DFT results

[DD-RSH-CAM] cubic SiC2N4 (#224): calculated width of the largest electronic gap close to E_F = 7.615 eV, calculated gap between the highest occupied and lowest unoccupied levels = 7.615 eV
[mBEEF] pyrite-type tin(IV) oxide, Ge at the Sn position (GeSn), 1 of 16 replaced: calculated width of the largest electronic gap close to E_F = 1.588 eV, calculated gap between the highest occupied and lowest unoccupied levels = 1.588 eV [experiment: SnO2 (P42/mnm): band gap = 3.7 eV (n-type)]
[MACE-MPA-0 (machine-learned potential)] tetragonal intermetallic Zr2PdZn2 (#127) (remark: doubtful: it relaxed to a cell whose proportions differ from the given one's by over 8%; without LO-TO splitting): highest Γ-point phonon frequency = 220 cm-1
[r²SCAN] monoclinic yttrium bismuth oxide YBiO4 (#15): atomic volume = 13 Å³ per atom
[GGA-PBEsol] tetragonal intermetallic Hf3ZrMn2 (#123): density of states within about 0.4 eV of the Fermi energy = 1.356 states/eV per atom
[PET-OMat-S (machine-learned potential)] Pd4CuAl3 (P4/mmm), neutral Pd-on-Al antisite (14-fold site), 32-atom cell, from the pure elements: formation enthalpy = 1.0 eV
[GGA-PBEsol] Rh3Co3Al2 (Pm): atomic volume = 12 Å³ per atom
[PET-MAD-S 1.6 (machine-learned potential)] cubic thorium monoselenide(110) surface (#221), 15.3 Å thick: specific surface energy = 0.8 J m-2
[GGA-PBEsol] cubic beryllium lead sulfide BePb3S4 (#215): atomic volume = 28 Å³ per atom
[PET-OMat-S (machine-learned potential)] tetragonal lanthanum manganese rhodium germanide La2MnRh4Ge3 (#115), neutral vacant Rh site (VRh) (site 2 of 3), 30-atom supercell, referenced to the pure elements (remark: not the ground state): formation enthalpy = 2.0 eV
[DFT-LDA] tetragonal Pb4ZnCdSn2Te8 (#139) (remark: doubtful): density of states within about 0.4 eV of the Fermi energy = 0.279 states/eV per atom
[PET-MAD-S 1.6+D3(BJ) (machine-learned potential)] Sn3GeSSe7 (P3m1), neutral Se vacancy (site 3 of 7), 48-atom cell, from the pure elements: formation enthalpy = 0.7 eV